First-principles data

At the LDA level, orthorhombic NiVP (Pnma, No. 62) shows a B$_0$ of 253 GPa.